First-principles data

Q: What does r²SCAN on HSE06 geometries give for a nearest-neighbor Be(Si)–B(C) pair in 4H-CSi (P63mc) (4H polytype, charge -2, spin 1/2, on the hexagonal site of Si and the quasi-cubic site of C, about Cs symmetry, nucleus: Be with 3 C at 1.85 Å and 1 B at 2.12 Å, part of the defect, 2.12 Å from the atom with the most spin)?
A: The isotropic ⁹Be hyperfine coupling a is -6.42 MHz, the axial ⁹Be hyperfine coupling b (A∥ = a + 2b) is -3.34 MHz, the quadrupole coupling eQVzz/h of ⁹Be is 1.07 MHz and the net spin on the atom (in its Voronoi cell) is 0.161 electrons.